First-principles data

Calculations on an ordered monolayer of the alkyne C10H18 (R-C≡CH → RCC* + ½ H2, R = octyl) on bare Ir(111) (3.93 molecules per nm², 1 per cell) with rev-vdW-DF2 (remark: not checked against measurements) yield a WF of the uncoated surface of 5.78 eV.